- the gas-phase reaction Hf(OMe)3(OiPr) → Hf(OMe)2(OiPr) + OMe: a collision-limit estimate on r²SCAN-D4//PBE0-D3(BJ) (remark: not checked against measurements) log10(k∞,max/s⁻¹) at 200 °C -30.7, log10(k∞,max/s⁻¹) at 300 °C -21.8, log10(k∞,max/s⁻¹) at 400 °C -15.5
- Li_Al at the 180° (10-10) domain wall in wurtzite AlN, IDB* zigzag wall, q = -2, 93 Å² of wall per defect, wall kept planar as it moves: HSE06 on r²SCAN+rVV10 geometries (remark: not checked against measurements) activation energy for motion of an equal area of pristine domain wall 3.071 eV
- one added water molecule (whole or as two hydroxyls) in amorphous In-Zn oxide (In:Zn = 1:2), at a site beside a void where it rests at charge 0 as two hydroxyls, with O bonded to Zn at 2.07 Å, Zn at 2.09 Å, In at 2.19 Å, and O bonded to Zn at 2.17 Å, In at 2.20 Å, Zn at 2.21 Å, Fermi level at the conduction band minimum, against water vapour: HISS (remark: a learned potential made the glass; not checked against measurements, and a related check on crystals missed; without dispersion; one site in one model) formation energy of the defect in the 0 charge state -0.86 eV
- CH2C(CH2)NCCHN dissociation into CH2C(CH2)NC and HCN on the Ni-terminated (100) surface of δ-Ni2Si (lattice axes b < a < c): RPBE//rev-vdW-DF2 forward activation barrier from the adsorbed reactant 1.16 eV
- 4H-SiC (space group P63mc, No. 186), oxygen–boron defect pair (O_i–B_C), 4H polytype, charge +1, Cs symmetry, local vibrational mode: the 3rd highest of 4, mainly a stretch of Si-O, in a phonon gap: PBEsol at r²SCAN's lattice (remark: its lab check passed, but had no case like this) ω_harm 666 cm-1
- zinc- and hafnium-codoped wurtzite AlN, with 8.33% and 8.33% of cation sites occupied, respectively, fully relaxed, single Al40Zn4Hf4N48 SQS: PBEsol static dielectric constant perpendicular to c at fixed strain 9.10, low-frequency dielectric constant for E ∥ c, clamped cell 12.20
- polar orthorhombic (Pca21) ZrO2 with Zn on 3.12% of the cation sites and compensating vacancies on 1.56% of the O sites, fully relaxed, single Zr31ZnO63 SQS: PBEsol (remark: not checked against measurements) Hill-averaged bulk modulus 198 GPa, modulus of rigidity (Hill average) 95 GPa
- gas-phase ion-pair formation e⁻ + MoCl(PMe3)2 → Mo(PMe3)2⁺ + Cl⁻ + e⁻: r²SCAN-D4//ωB97X-D3(BJ) (remark: not checked against measurements) thermodynamic threshold energy at 0 K 5.36 eV
- gas-phase dissociative ionization e⁻ + TeCl(NHMe) → Te(NHMe)⁺ + Cl + 2 e⁻: ωB97M-V//ωB97X-D3(BJ) (remark: not checked against measurements; a ground state's spin is unsure; spin-contaminated) thermodynamic threshold energy at 0 K 10.54 eV
- isolated neutral Pd–Hg diatomic system, lowest-energy state found, with respect to the isolated atoms: scalar-relativistic ωB97M-V (remark: not checked against measurements) E_int at R = 0.4 Å 8198.3 eV, E_int at R = 0.45 Å 5710.2 eV, E_int at R = 0.5 Å 4099.5 eV, E_int at R = 0.6 Å 2266.1 eV, E_int at R = 0.7 Å 1306.2 eV, E_int at R = 0.8 Å 768.5 eV
- amorphous indium-zinc oxide (1:5 In:Zn), O atom (neighbours Zn at 1.92 Å (which has 4 O), Zn at 1.98 Å (4 O), In at 2.06 Å (5 O); 2.48 Å from the defect) at interstitial H (charge 0; as H on metal; nearest metals Zn at 1.7 Å, Zn at 1.7 Å, Zn at 2.4 Å, Zn at 2.5 Å and Zn at 2.9 Å): HSE06 on r²SCAN geometries (remark: a learned potential made the glass; the structure isn't a minimum in HSE06; this form is never the stable one in HSE06) ¹⁷O isotropic hfcc -27.6 MHz, ¹⁷O hyperfine principal value (smallest in magnitude) -6.6 MHz, ¹⁷O hyperfine principal value (intermediate in magnitude) -6.9 MHz, principal ¹⁷O hyperfine coupling constant of largest magnitude -69.1 MHz
- Bi2Ir2O7 pyrochlore, cell and coordinates from the r²SCAN meta-GGA: r²SCAN + Boltzmann transport with a constant mean free path (remark: not checked against measurements) orbital contribution to the transverse MR ratio (3-axis avg., B·λ = 100 T·nm) 1.5 %, orbital contribution to the transverse MR ratio (3-axis avg., B·λ = 1000 T·nm) 20 %, orbital Δρ/ρ (B ∥ I, three-axis average, Bℓ = 100 T nm) 0.38 %, orbital Δρ/ρ (B ∥ I, three-axis average, Bℓ = 1000 T nm) 8.4 %
- N_O defect in a-In-Ga-Zn-O with a cation ratio of In:Ga:Zn = 5:1:6, charge state q = 0, N with In neighbors at 2.25 Å, 2.29 Å and 2.32 Å: r2SCAN (remark: a learned potential made the glass) q_Bader of that N -1.20 e
- isolated neutral Zn–Ba diatomic system, lowest-energy electronic state found: scalar-relativistic r²SCAN highest occupied molecular orbital (HOMO) energy at r = 0.7 Å -3.02 eV, highest occupied molecular orbital (HOMO) energy at r = 0.8 Å -3.17 eV, highest occupied molecular orbital (HOMO) energy at r = 0.9 Å -3.20 eV, highest occupied molecular orbital (HOMO) energy at r = 1 Å -3.32 eV, highest occupied molecular orbital (HOMO) energy at r = 1.1 Å -3.42 eV, highest occupied molecular orbital (HOMO) energy at r = 1.2 Å -3.47 eV
- a-InGaZnO4 at a low density of 5.53 g/cm³, O atom (bonded to 1 In, 1 Ga and 1 Zn; 2.83 Å from the defect) (the lower in shift of 2 such) at an O vacancy holding two H (charge 0; as two H on metals; the missing O was bonded to 3 In and 1 Ga; nearest metals Ga at 1.9 Å, In at 2.3 Å, In at 2.4 Å, In at 2.8 Å and In at 3.6 Å): r2SCAN (remark: not checked against measurements; a learned potential made the glass; includes a lasting rearrangement of the glass; with the core hole its sign may differ) O 1s XPS binding energy shift (initial-state approximation) referenced to the mean of all O sites in the defect-free film -0.46 eV, initial-state O 1s core-level shift (CLS) from the same atom's binding energy in the pristine structure 0.08 eV
- bare Ru(0001), ordered monolayer of the carboxylic acid C13H10O2 (R-COOH → RCOO* + ½ H2, R = biphenyl-4-yl), 3.17 molecules per nm², 1 per cell: BEEF-vdW on rev-vdW-DF2 geometries (remark: this kind of calculation missed its lab check; such changes were mostly too negative) Φ_coated − Φ_uncoated -1.34 eV